DFT results

Formula  Space group  Theory  Formation enthalpy [eV/atom]
tetragonal In19 La5 Pd2  P4/mmm  DFT-r2SCAN  -0.6
tetragonal As3 Ca2 Mn1 Ni4  P4̄m2  DFT-r2SCAN  -0.7